Calculated properties

Crystal & Symmetry & Functional & Result \\
\hline
Cu2 In11 La5 Ni4 & Cmmm & r²SCAN & density 7.86 g/cm³; energy above competing phases 15 meV/atom; cohesive energy 3.78 eV/atom; states at Fermi level 0.40 per eV per atom \\
Ga3 Mg1 Pr1 & Cmcm & r²SCAN & density 5.69 g/cm³; energy above competing phases 5 meV/atom; states at Fermi level 0.42 per eV per atom \\